PBEsol run on CrSc₂SbO₈ [Cmmm, #65], Hf on the Sc site (Hf(Sc)), 1 in every 8 substituted finished: cell spin magnetic moment = 5 Bohr magnetons, highest spin magnetic moment among all atomic sites = 1.216 Bohr magnetons
r2SCAN+rVV10 run on (100) Cr₂ReO₆ surface [P4₂/mnm, #136], 6.7 Å thick layer finished: magnetization M = 0.70 Bohr magnetons per atom
HSE06 run on (112̄0) ZnHgMg₂S₄ surface [P3m1, #156], 8.0 Å thick layer finished: E_surf = 0.41 J m⁻²
HSE06 run on Bi2SbTe [R-3m] (remark: doubtful: it includes the strain energy of another functional's geometry) finished: E_form = -0.01 eV atom⁻¹
r²SCAN run on HgNaF₃ [R3c, #161] finished: cell volume per atom = 14.7 Å3/atom
r²SCAN run on SiGe [P-6m2], neutral Ge vacancy (site 1 of 3), 36-atom cell, Ge-rich finished: formation enthalpy = 3.72 eV
HSE06 run on Rb2PdH2 [I4/mmm], (001) surface, 12.7 Å film finished: calculated band gap = 1.61 eV
HISS run on Al₃Pt₂ [P3̄m1, #164] finished: mean density of states in a window of roughly ±0.4 eV centred on E_F = 0.161 states/eV per atom